Simulation summary

Task: estimate the r²SCAN+rVV10 result for rhombohedral InSe(0001) grown on Nowotny–Juza LiZnN(110).
Answer: work per unit area to separate the interface into two free surfaces 0.409 J/m², d_min (film–substrate) 2.64 Å and interface dipole 0.281 eV

Q: What does r²SCAN+rVV10 with HSE06 band edges give for InSe(0001) (P-6m2) with a trigonal SrSb2O6(11-20) overlayer?
A: The valence band discontinuity ΔEv (positive if higher in SrSb2O6) is -2.89 eV and the conduction band discontinuity ΔEc (positive if higher in SrSb2O6) is 0.864 eV.

Task: estimate the r2SCAN result for Au on SiGe(001).
Answer: interface energy E_int 0.437 J/m²

Q: What does r²SCAN+rVV10 give for F-43m ZnS(100) on I4/mmm SrO2(001)?
A: The work per unit area to separate the interface into two free surfaces is 0.449 J/m², the d_min (film–substrate) is 2.14 Å and the interface dipole is 1.42 eV.

Task: estimate the r²SCAN+rVV10 with HSE06 band edges result for the cubic La(100)/hexagonal BeO(10-10) interface (remark: this method failed a lab check: a barrier's change between two metals on one substrate).
Answer: Schottky barrier Φn 3.96 eV and Schottky barrier Φp 5.63 eV

Task: estimate the r²SCAN+rVV10 result for TiSi2(021) (Cmcm) grown on rhombohedral Ag3AsSe3(11-20).
Answer: d_min (film–substrate) 2.27 Å and interface dipole 0.135 eV

Q: What does r²SCAN+rVV10 give for Sb(0001) on MgF2(110) (rutile structure) (remark: this method failed a lab check: a work of adhesion's change between two substrates)?
A: The reversible work per unit area to separate the interface into two free surfaces is 0.240 J/m², the interfacial work of adhesion (bounded above by 2γ of the metal) is 0.244 J/m² and the equilibrium contact angle is 101 °.

Q: What does r²SCAN+rVV10 with HSE06 band edges give for ZrNCl on SnSe (remark: unreliable, as it has next to no gap)?
A: The conduction band discontinuity ΔEc (positive if higher in ZrNCl) is -1.01 eV.

Task: estimate the r²SCAN+rVV10 result for the Cu(001)/NaTaO3(120) interface.
Answer: interface spacing 1.40 Å

Q: What does r²SCAN+rVV10 with HSE06 band edges give for Cmcm ScGe(001) on Cmc21 Zn2PN3(100) (remark: this method failed a lab check: a barrier's change between two metals on one substrate)?
A: The Schottky barrier Φn is 2.11 eV and the Schottky barrier Φp is 2.10 eV.

Q: What does r²SCAN+rVV10 give for Pnma MoGe2(100) on Fm-3m Cu(111), fit 4?
A: The work per unit area to separate the interface into two free surfaces is 2.97 J/m², the d_min (film–substrate) is 2.27 Å and the work function of MoGe2 minus that of Cu is -0.0415 eV.

Task: estimate the r²SCAN+rVV10 result for ζ-Fe2N-type V2C(110) grown on tetragonal PtS(101) (remark: this method failed a lab check: work of separation).
Answer: work per unit area to separate the interface into two free surfaces 4.20 J/m²

Task: estimate the HSE06 result for Bi2GeO5 (space group Cmc2_1, no. 36).
Answer: calculated bandgap 3.76 eV
Measurements on Bi2GeO5 (orthorhombic, Cmc21) find an optical gap of 3.35 eV (powder, nanostructure, from absorption edge near 370 nm, nanosheet microflowers, UV-vis diffuse reflectance).

Q: What does r²SCAN+rVV10 with HSE06 band edges give for P3121 GeO2(10-10) on P42/m La2Pd2O5(110)?
A: The valence band discontinuity ΔEv (positive if higher in GeO2) is -2.29 eV and the conduction band discontinuity ΔEc (positive if higher in GeO2) is 0.280 eV.

Q: What does r²SCAN+rVV10 give for trigonal CaI2(0001) grown on hexagonal Si3N4(0001)?
A: The work per unit area to separate the interface into two free surfaces is 0.435 J/m², the d_min (film–substrate) is 2.94 Å and the interface dipole is -1.74 eV.

Task: estimate the r²SCAN+rVV10 result for tetragonal Pt2Si(101) grown on orthorhombic Bi2O2S(021) (remark: this method failed a lab check: work of separation).
Answer: work per unit area to separate the interface into two free surfaces 0.960 J/m²

Task: estimate the r²SCAN with HSE06 band edges result for the interface between Lu and BP(001) (remark: this method failed a lab check: a barrier's change between two contacts on one III–V crystal; this method failed a lab check: a barrier's change between two nitrides or other such compounds on Si or Ge).
Answer: Schottky barrier Φn 0.650 eV and Schottky barrier Φp 1.30 eV

Task: estimate the r²SCAN+rVV10 result for Pnma MoO3(100) on P4mm BaTiO3(210), fit 2.
Answer: work per unit area to separate the interface into two free surfaces 0.539 J/m², d_min (film–substrate) 2.71 Å and interface dipole 2.10 eV

Task: estimate the r²SCAN+rVV10 with HSE06 band edges result for cubic CsPbF3(100) with a cubic BaSe(100) overlayer.
Answer: valence band discontinuity ΔEv (positive if higher in BaSe) 0.687 eV and conduction band discontinuity ΔEc (positive if higher in BaSe) 0.593 eV

Q: What does r2SCAN give for the interface between V and AlP(110)?
A: The interface energy E_int is 0.290 J/m².

Q: What does r²SCAN+rVV10 with HSE06 band edges give for the NiAl(110)/LiF(001) interface?
A: The Schottky barrier Φn is 5.63 eV.

Q: What does r²SCAN+rVV10 give for cubic LaSe(100) grown on cubic GeTe(100)?
A: The d_min (film–substrate) is 3.28 Å and the interface dipole is -1.55 eV.

Task: estimate the HSE06 with spin–orbit coupling result for the junction between In0.1875Al0.6875Ga0.125Sb and InAs0.75Sb0.25, (110) orientation, at the in-plane lattice constant of InAs0.75Sb0.25.
Answer: conduction band discontinuity ΔEc (positive if higher in InAs0.75Sb0.25) -1.39 eV, valence band discontinuity ΔEv (positive if higher in In0.1875Al0.6875Ga0.125Sb) 0.119 eV, calculated band gap Eg of In0.1875Al0.6875Ga0.125Sb 1.32 eV and calculated band gap Eg of InAs0.75Sb0.25 0.0503 eV

Task: estimate the r²SCAN+rVV10 result for cubic Ge(110) grown on γ-Mg2GeO4(110).
Answer: work per unit area to separate the interface into two free surfaces 1.96 J/m², d_min (film–substrate) 1.84 Å and interface dipole -0.509 eV